Calculated properties

RPA@r2SCAN run on PbTe in Cmcm finished: energy relative to the NiAs type structure = 0.660 meV/atom
PET-MAD-S 1.6 (machine-learned potential) run on HfPo in F-43m finished: energy relative to the NiAs type structure = 822.8 meV/atom
RPA@r2SCAN run on wurtzite CdSe finished: energy relative to the NiAs type structure = -124.4 meV/atom
RPA@r2SCAN run on NbS in Fm-3m finished: energy relative to the NiAs type structure = 453.0 meV/atom